1. rhombohedral Be3CdS3Se [R3m, #160]: r2SCAN (remark: doubtful) isotropic average of the lattice thermal conductivity tensor at room temperature 9.553 W/m·K, c-axis component of the lattice thermal conductivity tensor at room temperature 2.772 W/m·K, mean κ_lat of the monoisotopic crystal at room temperature 9.788 W/m·K
2. akimotoite (magnesium metasilicate), +3% strain applied along the [0001] axis: PET-OMAD-S (machine-learned potential) isotropic average of the lattice thermal conductivity tensor at room temperature 17.87 W/m·K, basal-plane (⊥ c) lattice thermal conductivity at room temperature 20.07 W/m·K, c-axis component of the lattice thermal conductivity tensor at room temperature 13.47 W/m·K, mean κ_lat of the monoisotopic crystal at room temperature 18.15 W/m·K; vs measured: unstrained MgSiO3 (enstatite, Pbca): thermal conductivity 4.34 W/(m K) (293 K)
3. orthorhombic MgS2Se2Zn3 [Amm2, #38]: PET-OMAD-S (machine-learned potential) isotropic average of the lattice thermal conductivity tensor at room temperature 10.28 W/m·K, mean κ_lat of the monoisotopic crystal at room temperature 10.72 W/m·K
4. tetragonal Mg2O3Zn [I4/mmm, #139], -1.2% strain applied along the [110] axis: PET-MAD-S 1.6 (machine-learned potential) isotropic average of the lattice thermal conductivity tensor at room temperature 19.00 W/m·K, basal-plane (⊥ c) lattice thermal conductivity at room temperature 21.15 W/m·K, mean κ_lat of the monoisotopic crystal at room temperature 19.72 W/m·K
5. GaAl2N3 [I4/mmm], -1.6% biaxial strain in the (001) plane: PET-OMat-S (machine-learned potential) isotropic average of the lattice thermal conductivity tensor at room temperature 23.95 W/m·K, basal-plane (⊥ c) lattice thermal conductivity at room temperature 26.35 W/m·K, c-axis component of the lattice thermal conductivity tensor at room temperature 19.16 W/m·K, mean κ_lat of the monoisotopic crystal at room temperature 24.12 W/m·K
6. trigonal AlAs6In5 [P3m1, #156]: PET-OMAD-S (machine-learned potential) isotropic average of the lattice thermal conductivity tensor at room temperature 12.12 W/m·K, basal-plane (⊥ c) lattice thermal conductivity at room temperature 13.04 W/m·K, c-axis component of the lattice thermal conductivity tensor at room temperature 10.28 W/m·K, mean κ_lat of the monoisotopic crystal at room temperature 12.14 W/m·K
7. NbV3Fe4Sb4 [P-43m]: PBEsol isotropic average of the lattice thermal conductivity tensor at room temperature 17.36 W/m·K, mean κ_lat of the monoisotopic crystal at room temperature 17.47 W/m·K
8. In2TeS [Pmn21], -1.2% uniaxial strain along [001]: PET-OMAD-S (machine-learned potential) isotropic average of the lattice thermal conductivity tensor at room temperature 2.006 W/m·K, mean κ_lat of the monoisotopic crystal at room temperature 2.015 W/m·K
9. rhombohedral CdMgSe2 [R3m, #160]: PET-OMAD-S+D3(BJ) (machine-learned potential) isotropic average of the lattice thermal conductivity tensor at room temperature 4.119 W/m·K, basal-plane (⊥ c) lattice thermal conductivity at room temperature 4.234 W/m·K, c-axis component of the lattice thermal conductivity tensor at room temperature 3.889 W/m·K, mean κ_lat of the monoisotopic crystal at room temperature 4.199 W/m·K
10. tetragonal Ga2GeTe [I-42d, #122]: PBEsol (remark: doubtful: two programs disagree under PBEsol) isotropic average of the lattice thermal conductivity tensor at room temperature 9.267 W/m·K, basal-plane (⊥ c) lattice thermal conductivity at room temperature 9.468 W/m·K, c-axis component of the lattice thermal conductivity tensor at room temperature 8.864 W/m·K, mean κ_lat of the monoisotopic crystal at room temperature 9.526 W/m·K
11. ZnCdGa4O8 [F-43m]: PET-OMat-S (machine-learned potential) isotropic average of the lattice thermal conductivity tensor at room temperature 7.942 W/m·K, mean κ_lat of the monoisotopic crystal at room temperature 8.021 W/m·K
12. cubic C4GeSi3 [P-43m, #215]: PET-OMAD-S+D3(BJ) (machine-learned potential) isotropic average of the lattice thermal conductivity tensor at room temperature 227.8 W/m·K, mean κ_lat of the monoisotopic crystal at room temperature 327.0 W/m·K